Computed values

We ran DFT-r2SCAN on a near-interface N vacancy in SiO2/Si3N4 (3.1 Å into the amorphous Si3N4 from interface 1, at a site bonded to 3 Si) (remark: one site in one model; a metastable level in HSE06; a nearby site is lower; a lower state of another sort isn't counted; not converged with the cell's size; the same calculation in HSE06 missed its lab check) and found that its defect level (-2/-3) above EV of a-Si3N4 is 2.12 eV.